Zr5Ge3 (space group P63/mcm), Ta substituting for Zr (15-fold site), 1 in 20 / DFT (PBEsol) / substitution energy 1.30 eV
orthorhombic intermetallic Sr2Pd5Au5 (space group No. 47), substitutional Ag impurity at the Au site (12-fold site), 1 out of 10 / MS-B86bl (remark: doubtful: it includes the strain energy of another functional's geometry) / substitution energy 0.34 eV
HfTiN2O (space group I4mm), Ga substituting for Ti, 1 in 5 / SOGGA11 / substitution energy 5.36 eV
orthorhombic barium palladium germanide BaPd3Ge (space group No. 74), substitutional Si impurity at the Ge site, 1 out of 6 / DFT (PBEsol) / substitution energy -0.34 eV
Y5C (space group R-3m), P substituting for C, 1 in 4 / DFT (LDA) (remark: doubtful: it includes the strain energy of another functional's geometry) / substitution energy -1.75 eV
orthorhombic iridium nickel silicide IrNi3Si2 (space group No. 26), substitutional Fe impurity at the Ni site (next to 8 Ni and 5 Si), 1 out of 12 / DFT (r2SCAN) / substitution energy 0.53 eV
cubic SrTiO3 (space group Pm-3m), Pd substituting for Ti, 1 in 8 / WC (remark: doubtful: it includes the strain energy of another functional's geometry) / substitution energy 8.98 eV
6H-BaFeO3 (space group No. 194), substitutional As impurity at the Fe site (site 2 of 2), 1 out of 6 / r2SCAN+rVV10 / substitution energy -0.26 eV
monoclinic intermetallic Pt4Cu3Al (space group No. 12), substitutional Au impurity at the Pt site, 1 out of 16 / MACE-MPA-0 (machine-learned potential) / substitution energy 0.48 eV
trigonal TiMo3Se4Te4 (space group No. 156), substitutional Bi impurity at the Se site (site 2 of 4), 1 out of 12 / r2SCAN+rVV10 / substitution energy 1.82 eV
Ca2Pd2Ag (space group C2/m), Cu substituting for Ag, 1 in 6 / r2SCAN+D3(BJ) / substitution energy 0.22 eV
Hf2Ge3SiN8 (space group Cm), In substituting for Ge (3-fold site), 1 in 6 / DFT (PBEsol) / substitution energy 1.44 eV
orthorhombic intermetallic YPd4Au3 (space group No. 51), substitutional Pt impurity at the Au site (site 2 of 3), 1 out of 12 / r2SCAN+rVV10+SOC (remark: doubtful: it includes the strain energy of another functional's geometry) / substitution energy 0.10 eV
cubic zirconium zinc nitride Zr3Zn3N (space group No. 227), substitutional Ga impurity at the Zn site (12-fold site), 1 out of 12 / PET-OMat-S (machine-learned potential) / substitution energy -0.50 eV
monoclinic Ga3Al2P2As3 (space group No. 8), substitutional Si impurity at the Al site (site 2 of 2), 1 out of 6 / DFT (PBEsol) / substitution energy 1.64 eV
orthorhombic InGa5P3As3 (space group No. 25), substitutional Sn impurity at the As site (site 1 of 2), 1 out of 6 / PBEsol+D3(BJ) (remark: doubtful: it includes the strain energy of another functional's geometry) / substitution energy 1.42 eV
rhombohedral intermetallic Mo2CrMn3 (space group No. 166), substitutional vanadium impurity at the Mo site, 1 out of 8 / PET-OMat-S (machine-learned potential) / substitution energy -0.07 eV
AuTlSb (space group Pna21), In substituting for Tl (site 2 of 2), 1 in 8 / vdW-DF2 / substitution energy -0.09 eV
orthorhombic Cd2GeAs4 (space group No. 62), substitutional Mn impurity at the Cd site, 1 out of 8 / PET-OMat-S (machine-learned potential) / substitution energy 0.60 eV
A15 Nb3Al (space group Pm-3n), Co substituting for Nb, 1 in 24 / r2SCAN+rVV10 / substitution energy 0.38 eV
zinc aluminate spinel (space group No. 227), substitutional Sc impurity at the Zn site, 1 out of 8 / MACE-MPA-0 (machine-learned potential) / substitution energy -3.88 eV
EuAu5 (space group P6/mmm), Lu substituting for Eu, 1 in 6 / DFT (PBEsol) / substitution energy 0.79 eV
monoclinic titanium tantalum silicide Ti3Ta3Si4 (space group No. 5), substitutional Sb impurity at the Si site (site 3 of 3), 1 out of 12 / r2SCAN+SOC (remark: doubtful: it includes the strain energy of another functional's geometry) / substitution energy 2.11 eV
trigonal yttrium aluminum germanide Y3Al4Ge2 (space group No. 157), substitutional Ga impurity at the Ge site, 1 out of 6 / DFT (PBEsol) / substitution energy 0.33 eV
rhombohedral lanthanum yttrium bismuth telluride LaYBiTe (space group No. 160), substitutional Br impurity at the Te site, 1 out of 7 / PET-MAD-S 1.6 (machine-learned potential) / substitution energy 0.60 eV
monoclinic cadmium tin zinc oxide CdSnZnO3 (space group No. 11), substitutional Cu impurity at the Zn site, 1 out of 4 / OFR2 (remark: doubtful: it includes the strain energy of another functional's geometry) / substitution energy 1.68 eV
D022 niobium trialuminide, substitutional W impurity at the Al site (site 2 of 2), 1 out of 27 / DFT (r2SCAN) / substitution energy 2.73 eV
hexagonal yttrium germanide Y5Ge3 (space group No. 193), substitutional Sn impurity at the Ge site, 1 out of 12 / hybrid DFT (HSE06) / substitution energy 0.30 eV
Pt2Al3 (space group P-3m1), Pb substituting for Al (11-fold site), 1 in 27 / MACE-MPA-0 (machine-learned potential) / substitution energy 2.58 eV
tetragonal intermetallic Ti2RhCo5 (space group No. 139), substitutional Al impurity at the Co site (next to 8 Co and 4 Ti), 1 out of 20 / DFT (r2SCAN) (remark: doubtful: it includes the strain energy of another functional's geometry) / substitution energy -3.46 eV
cubic intermetallic NiAl7 (space group No. 225), substitutional Sn impurity at the Al site (next to 12 Al), 1 out of 28 / MS-PBEl (remark: doubtful: it includes the strain energy of another functional's geometry) / substitution energy 1.13 eV
hexagonal BaMnCO3F2 (space group No. 176), substitutional H impurity at the O site, 1 out of 18 / hybrid DFT (HSE06) / substitution energy 5.17 eV